First-principles data

When a Mo substitutional (Mo_Rh) in Rh (space group Fm-3m) is calculated with PBEsol (remark: this method missed its lab check), the principal value of the isotropic elastic dipole tensor, P (positive = expansive) is 2.8 eV.